First-principles data

Crystal, Space group, Method, Computed band gap [eV]
Ni₃Zr, Pm3̄m, GGA-PBE, 0.0
CaPtF6, R-3m, HSE, 4.9
C₃Ni₂Ta₃, I4/mmm, r²SCAN, 0.0
FNaNi₄O₄, P2/m, r²SCAN, 1.7